First-principles data

bare Ru(0001), inhibitor layer of hexanethiol (bound by HexSH → C6H13S* + ½ H2), 1.57 nm² cell by rev-vdW-DF2//r2SCAN+rVV10 (remark: r2SCAN+rVV10 missed its lab check on layers' densities and losses) => reaction energy per newly adsorbed molecule as the surface density rises from 0 to 0.6 molecules/nm² -2.84 eV, reaction energy per newly adsorbed molecule as the surface density rises from 0.6 to 1.3 molecules/nm² -2.83 eV, reaction energy per newly adsorbed molecule as the surface density rises from 1.3 to 1.9 molecules/nm² -2.93 eV, reaction energy per newly adsorbed molecule as the surface density rises from 1.9 to 2.5 molecules/nm² -2.27 eV, reaction energy per newly adsorbed molecule as the surface density rises from 2.5 to 3.2 molecules/nm² -2.08 eV, reaction energy per newly adsorbed molecule as the surface density rises from 3.2 to 3.8 molecules/nm² -2.43 eV